According to r2SCAN+rVV10, the reaction O-H* + (O)2HfCl2* → (O)3HfCl* + HCl (later ligand exchange; following O-H* + HfCl4 → O-HfCl3* + HCl and then O-H* + O-HfCl3* → (O)2HfCl2* + HCl; the grafted Hf is bonded to two O and one OH of the surface) on hydroxylated (0001) surface of α-Al2O3 with a bridging OH density of 15.3 nm⁻² (surface cell area 1.37 nm²) (remark: may be largely strain) has a length of the newly formed Hf-O bond in the product of 2.07 angstrom.